DFT results

At the PET-OMAD-S+D3(BJ) (machine-learned potential) level, trigonal BiSbSSe2 (P3m1) (remark: without LO-TO splitting) shows a highest zone-center phonon frequency of 235 cm-1.
At the rev-vdW-DF2 level, Hf2PtSe4Te2 (P3m1) (remark: without LO-TO splitting) shows a highest zone-center phonon frequency of 216 cm-1.
According to r²SCAN, rhombohedral ZnCo4Zr3 (R-3m) (remark: without LO-TO splitting) has a highest zone-center phonon frequency of 231 cm-1.
According to PET-OMAD-S (machine-learned potential), RbCaSbI6 (P312) (+1.5% biaxial strain in the (0001) plane, other dimensions held) (remark: without LO-TO splitting) has a highest zone-center phonon frequency of 177 cm-1.
At the PET-OMAD-S (machine-learned potential) level, SnGe3C2 (P3m1) (-1.6% biaxial strain in the (0001) plane) (remark: without LO-TO splitting) shows a highest zone-center phonon frequency of 667 cm-1.
According to PBEsol, trigonal Be2MgN2 (P-3m1) (remark: without LO-TO splitting) has a highest zone-center phonon frequency of 795 cm-1.
At the PET-MAD-S 1.6 (machine-learned potential) level, Pb5S3Se2 (R-3m) (remark: without LO-TO splitting) shows a highest zone-center phonon frequency of 241 cm-1.
According to rVV10, cubic AlIr2Ti (Fm-3m) (keeping the TiCo2Al lattice) (remark: without LO-TO splitting) has a highest zone-center phonon frequency of 397 cm-1.